First-principles data

compound & symmetry & theory & E_f [eV/atom] \\
\hline
Al1 Ge1 H1 Sr1 & #156 & r2SCAN & -0.62 \\